Relaxed structures from a DFT study of Al on Y's site next to Hf on Y's site in Y2O3 (Ia-3); on the Y site with 6 O at a mean 2.28 Å and the Y site with 6 O at a mean 2.28 Å

They can include metastable forms, forms that only their symmetry keeps from distorting, and reference structures, such as a clean host or a free molecule. Many lattices were held, and may come from another functional. Learned potentials proposed many of the starting structures, and made any amorphous part.

A supercell with the defect (1 Al, 1 Hf, 96 O and 62 Y atoms, net moment 1 μB), relaxed in HSE06:
160
Lattice="0 -10.6089 -10.6089 -10.6089 10.6089 0 10.6089 0 -10.6089" pbc="T T T"
Hf -0.021 0.006 -21.187
O 6.782 -6.675 -20.187
O 9.607 -9.196 -19.823
O 1.302 -0.934 -19.766
Y 7.603 -5.295 -18.578
Y -2.293 -0.01 -18.557
Y 5.282 -2.637 -18.26
Y 0.009 2.655 -18.211
O 9.225 -6.343 -17.409
O 3.928 -4.257 -17.412
O 1.376 1.049 -17.392
O 6.347 -6.791 -17.301
O 1.059 -3.801 -17.308
O -1.038 -1.494 -17.297
O 6.779 -3.919 -16.981
O 3.788 -1.383 -17.013
O -1.495 1.381 -16.957
Y 7.958 -7.601 -15.92
Y 0.025 -5.305 -15.903
Y 5.304 -5.298 -15.92
Y 2.659 -2.997 -15.916
Y -2.637 -2.33 -15.916
Y -0.001 0 -15.906
Y 5.285 -0.012 -15.922
Y 2.649 2.302 -15.907
O 3.83 -6.72 -14.86
O -1.476 -3.927 -14.868
O 9.116 -3.941 -14.864
O 1.491 -1.379 -14.87
O -3.817 1.375 -14.881
O -4.255 -1.501 -14.556
O 4.269 -3.822 -14.537
O 6.363 -1.488 -14.541
O 1.035 1.486 -14.528
O -1.044 3.81 -14.535
O 3.943 -9.713 -14.448
O 6.677 -6.363 -14.422
O 1.401 -4.246 -14.421
O -1.385 -1.052 -14.421
O 3.902 1.035 -14.423
Y 5.305 -7.963 -13.615
Y 0.006 -2.658 -13.608
Y -2.274 -5.328 -13.254
Y -3.013 -0.006 -13.274
Y 2.299 -0.002 -13.257
Y 7.658 0.036 -13.313
Y -2.305 5.296 -13.261
Y 2.998 -5.323 -13.249
Y -5.354 -2.634 -12.955
Y -0.02 -8.114 -12.882
Y 5.316 -2.646 -12.914
Y -0.005 2.649 -12.911
O -7.01 -0.875 -12.366
O 1.385 -6.383 -12.101
O 6.687 -4.26 -12.097
O -3.946 -4.234 -12.133
O 3.924 -1.042 -12.094
O -1.391 1.029 -12.106
O 1.38 4.263 -12.103
O 4.268 -6.811 -11.987
O -1.055 -3.824 -11.989
O 1.042 -1.495 -11.984
O -4.262 1.496 -12.012
O 6.378 1.495 -11.995
O 4.256 3.836 -11.992
O -1.053 6.755 -11.997
O 3.814 -3.929 -11.651
O -3.927 -1.366 -11.673
O 6.792 -1.382 -11.652
O 1.485 1.383 -11.65
O -1.483 -6.751 -11.646
O -1.487 3.911 -11.648
O 1.233 -9.189 -11.244
Y -8.063 -2.214 -10.698
Y 2.612 -7.601 -10.577
Y -0.002 -5.319 -10.617
Y -2.675 -2.987 -10.628
Y 2.652 -2.306 -10.605
Y -0.003 0 -10.612
Y 5.315 -0.009 -10.616
Y -5.368 0.07 -10.65
Y -2.653 2.294 -10.611
Y 7.953 2.28 -10.58
Y 2.652 3.006 -10.613
Y -5.301 5.296 -10.606
Y -0.001 5.304 -10.609
Y -2.646 7.618 -10.625
O 1.479 -3.913 -9.559
O -1.502 -1.379 -9.577
O -6.789 1.41 -9.558
O 3.809 1.385 -9.556
O -3.808 3.913 -9.559
O 1.493 6.732 -9.584
O -1.457 9.271 -9.588
O -4.271 -3.8 -9.252
O -6.414 -1.466 -9.328
O 1.027 -6.75 -9.192
O 4.258 -1.486 -9.223
O -3.951 1.018 -9.161
O -1.041 1.492 -9.237
O 1.052 3.825 -9.226
O -4.242 6.785 -9.232
O -1.397 -4.247 -9.133
O 1.373 -1.029 -9.11
O 6.687 1.05 -9.1
O -6.686 4.27 -9.1
O 3.921 4.279 -9.134
O -1.37 6.363 -9.112
Y -0.009 -2.64 -8.294
Y -5.293 2.658 -8.289
Y 5.296 2.668 -8.314
Y 0.002 7.964 -8.317
Y -7.628 0.032 -7.978
Y -2.306 -0.006 -7.956
Y 2.305 5.321 -7.966
Y 2.301 -5.29 -7.943
Y 2.989 -0.003 -7.944
Y -2.976 5.273 -7.938
Y 0.014 2.643 -7.603
Y -5.297 7.929 -7.621
O -3.94 -1.053 -6.815
O -1.347 4.24 -6.773
O -6.672 6.342 -6.777
O -3.908 9.528 -6.818
O 1.053 -3.79 -6.667
O -1.036 -1.465 -6.654
O 1.379 1.047 -6.691
O -6.368 1.486 -6.692
O 4.262 1.5 -6.676
O -4.225 3.784 -6.671
O 3.826 -1.384 -6.36
O -1.469 1.367 -6.396
O -3.799 6.663 -6.353
O -9.123 3.929 -6.335
O 1.524 3.912 -6.339
Y -5.257 10.588 -5.357
Y -0.002 -5.291 -5.295
Y -2.647 -2.321 -5.311
Y 2.679 2.284 -5.29
Y -5.264 5.265 -5.308
Y -7.926 7.611 -5.289
Y -0.056 0.078 -5.161
Y -2.555 2.926 -5.207
O -3.899 1.368 -4.296
O -6.782 3.916 -4.259
O 1.721 -1.329 -4.052
O -0.931 3.864 -3.885
O -6.328 6.767 -3.936
O -1.358 -1.136 -3.801
O -3.884 4.229 -3.795
O -9.224 6.373 -3.807
O 1.377 1.269 -3.629
Al 2.597 -0.063 -3.093
Y -5.302 2.64 -3.005
Y 0.011 -2.638 -2.936
Y -7.608 5.304 -2.664
O -1.373 0.864 -1.294
O -9.895 9.128 -1.17
O -6.829 6.762 -1.075
Y -5.319 5.333 -0.019
